1. In$_{0.4375}$Ga$_{0.5625}$As$_{0.4375}$Sb$_{0.5625}$–InAs heterointerface on InAs(110): HSE06 + spin-orbit coupling conduction band step from In$_{0.4375}$Ga$_{0.5625}$As$_{0.4375}$Sb$_{0.5625}$ to InAs -0.416 eV, valence band step from InAs to In$_{0.4375}$Ga$_{0.5625}$As$_{0.4375}$Sb$_{0.5625}$ 0.407 eV, computed band gap of In$_{0.4375}$Ga$_{0.5625}$As$_{0.4375}$Sb$_{0.5625}$ 0.308 eV, computed band gap of InAs 0.300 eV